{"formula": "AuNi₃Sb₈", "sg": "No. 148", "case": "Ni_Sb (q = 0) defect (next to 3 Ni and 1 Sb), 48-atom supercell", "xc": "HSE", "electronic DOS in a window of about ±0.4 eV centered on the Fermi energy [states/eV per atom]": 0.335}
{"formula": "Pt₄ScMgSi₂", "sg": "No. 38", "case": "v_Si (q = 0) defect (6-fold site), 24-atom supercell", "xc": "r²SCAN", "electronic DOS in a window of about ±0.4 eV centered on the Fermi energy [states/eV per atom]": 0.369}
{"formula": "CaPtGa5", "sg": "P4/mmm", "case": "Zn substituting for Ga (12-fold site), 1 in 20", "xc": "HSE", "electronic DOS in a window of about ±0.4 eV centered on the Fermi energy [states/eV per atom]": 0.255}
{"formula": "CrB-type WB", "case": "Al_B defect, substitution level 1/14", "xc": "HSE", "electronic DOS in a window of about ±0.4 eV centered on the Fermi energy [states/eV per atom]": 0.297}